PBE predicts that ordered AgGa<sub>0.5</sub>Al<sub>0.5</sub>O<sub>2</sub> (No. 187) has a density of 6.548 g/cm³, a mean distance to the nearest neighbour of 2.018 Å, a lattice constant a of 2.976 Å, a lattice constant c of 24.89 Å and a mean distance from the Ag site to its 2 nearest neighbours of 2.121 Å. PBEsol gives Ca2SrP2O8 (R-3m) a density of 3.906 g/cm³, a mean distance to the nearest neighbour of 1.740 Å, a lattice constant a of 5.271 Å, a lattice constant c of 18.96 Å and a mean distance from the Ca site to its 10 nearest neighbours of 2.591 Å. PBEsol gives ZrHfN2 (P4/mmm) a density of 10.66 g/cm³, a mean distance to the nearest neighbour of 2.263 Å, a lattice constant a of 3.200 Å, a lattice constant c of 4.530 Å and a mean distance from the Hf site to its 6 nearest neighbours of 2.263 Å. PBEsol predicts that BiS<sub>3</sub> (No. 160) has a density of 5.175 g/cm³, a mean distance to the nearest neighbour of 2.557 Å, a lattice constant a of 4.067 Å, a lattice constant c of 20.51 Å and a mean distance from the S site to its 6 nearest neighbours of 2.937 Å. PBE predicts that Ba<sub>2</sub>GeMoO<sub>6</sub> (No. 123) has a density of 6.678 g/cm³, a mean distance to the nearest neighbour of 2.175 Å, a lattice constant a of 4.020 Å, a lattice constant c of 8.298 Å and a mean distance from the Ge site to its 6 nearest neighbours of 2.051 Å. PBEsol predicts that La<sub>2</sub>PtO<sub>4</sub> (No. 139) has a density of 8.715 g/cm³, a mean distance to the nearest neighbour of 2.216 Å, a lattice constant a of 4.033 Å, a lattice constant c of 12.58 Å and a mean distance from the Pt site to its 4 nearest neighbours of 2.016 Å. When VO2 (P21/c) is measured, the density is 4.68 g/cm³. LDA gives VO<sub>2</sub> (vanadium dioxide) (No. 225) a density of 5.466 g/cm³, a mean distance to the nearest neighbour of 2.015 Å, a lattice constant a of 4.654 Å and a mean distance from the V site to its 8 nearest neighbours of 2.015 Å. rev-vdW-DF2 gives Mn<sub>2</sub>SbBr (No. 160) a density of 5.763 g/cm³, a mean distance to the nearest neighbour of 2.542 Å, a lattice constant a of 3.720 Å, a lattice constant c of 22.47 Å and a mean distance from the Sb site to its 3 nearest neighbours of 2.637 Å. PBE predicts that Ba<sub>2</sub>ScNbO<sub>6</sub> (No. 123) has a density of 5.858 g/cm³, a mean distance to the nearest neighbour of 2.190 Å, a lattice constant a of 4.146 Å, a lattice constant c of 8.386 Å and a mean distance from the Ba site to its 4 nearest neighbours of 2.838 Å. PBEsol predicts that WTeReSe<sub>9</sub> (No. 156) has a density of 6.777 g/cm³, a mean distance to the nearest neighbour of 2.477 Å, a lattice constant a of 7.607 Å, a lattice constant c of 5.909 Å and a mean distance from the Se site to its 2 nearest neighbours of 2.525 Å. PBE+D3(BJ) predicts that HfPtS<sub>4</sub> (No. 12) has a density of 6.921 g/cm³, a mean distance to the nearest neighbour of 2.441 Å, a lattice constant a of 12.60 Å, a lattice constant b of 3.571 Å, a lattice constant c of 5.886 Å and a β of the conventional cell of 114.6 °. PBE gives PbSi2CGe2 (P3m1) a density of 6.133 g/cm³, a mean distance to the nearest neighbour of 2.305 Å, a lattice constant a of 3.251 Å, a lattice constant c of 12.44 Å and a mean distance from the Pb site to its 4 nearest neighbours of 3.229 Å. PBE gives EuLiO<sub>2</sub> (No. 166) a density of 4.869 g/cm³, a mean distance to the nearest neighbour of 1.930 Å, a lattice constant a of 3.597 Å, a lattice constant c of 17.43 Å and a mean distance from the Li site to its 2 nearest neighbours of 1.787 Å. PBE predicts that Zr<sub>5</sub>SiN<sub>8</sub> (No. 166) has a density of 5.493 g/cm³, a mean distance to the nearest neighbour of 2.056 Å, a lattice constant a of 6.432 Å, a lattice constant c of 15.10 Å and a mean distance from the Zr site to its first shell of neighbours of 2.170 Å. r²SCAN predicts that HfZrO4 (Pc) has a density of 8.253 g/cm³, a mean distance to the nearest neighbour of 2.061 Å, a lattice constant a of 5.043 Å, a lattice constant b of 5.253 Å, a lattice constant c of 5.069 Å and a β of the conventional cell of 90.43 °. PBE+D3(BJ) predicts that TiSn<sub>2</sub>S<sub>4</sub>Se<sub>2</sub> (No. 156) has a density of 4.757 g/cm³, a mean distance to the nearest neighbour of 2.559 Å, a lattice constant a of 3.630 Å, a lattice constant c of 17.48 Å and a mean distance from the Ti site to its 6 nearest neighbours of 2.523 Å.